Calculated properties

We ran SevenNet-l3i5+D3(BJ) (machine-learned potential) on ordered Al<sub>0.5</sub>In<sub>0.125</sub>Ga<sub>0.375</sub>N (Cm) and found that its cell volume per atom is 11.4 Å3/atom.

We ran r2SCAN on SrInGaO4 (Imma) and found that its cell volume per atom is 13.8 Å3/atom.

We ran SevenNet-0 (machine-learned potential) on Zr<sub>2</sub>TiNb<sub>2</sub>N<sub>5</sub> (I4mm) and found that its cell volume per atom is 11.4 Å3/atom.

We ran PBEsol on CsLiCdO<sub>2</sub> (P-1) (remark: doubtful: it relaxed to a cell whose proportions differ from the given one's by over 8%) and found that its cell volume per atom is 17.0 Å3/atom.

When ordered Ge<sub>0.5</sub>Si<sub>0.5</sub>C (Ama2) is calculated with r2SCAN, the cell volume per atom is 14.2 Å3/atom.

We ran MACE-MPA-0 (machine-learned potential) on Ti<sub>3</sub>TaW<sub>4</sub> (Cmm2) and found that its cell volume per atom is 16.4 Å3/atom.

We ran MACE-MPA-0 (machine-learned potential) on K2Li2TiSe4 (C222) and found that its cell volume per atom is 28.5 Å3/atom.

When AgCu<sub>9</sub> (P4/m) is calculated with EAM (force field), the cell volume per atom is 12.4 Å3/atom.

When CaAuZn3 (Cmcm) is calculated with SevenNet-0 (machine-learned potential), the cell volume per atom is 19.7 Å3/atom.

When ordered Ag<sub>2</sub>Te<sub>1.5</sub>Se<sub>0.5</sub>S (Cm) is calculated with r2SCAN, the cell volume per atom is 26.3 Å3/atom.

We ran PBEsol on Mg<sub>4</sub>Pd<sub>5</sub>Au (P4/mmm) and found that its cell volume per atom is 15.6 Å3/atom.

When LiIn5S4Se4 (P-42m) is calculated with r2SCAN, the cell volume per atom is 26.9 Å3/atom.

We ran PBEsol on BaSr<sub>2</sub>RhO<sub>5</sub> (Immm) (remark: doubtful) and found that its cell volume per atom is 14.7 Å3/atom.

When Sr<sub>2</sub>AgSbO<sub>6</sub> (I4/m) is calculated with LDA, the cell volume per atom is 12.9 Å3/atom.

We ran HSE06 on NiPdTl<sub>12</sub> (I4/mmm) and found that its cell volume per atom is 27.4 Å3/atom.

We ran LDA on BaPbHfZrO6 (Cm) and found that its cell volume per atom is 13.9 Å3/atom.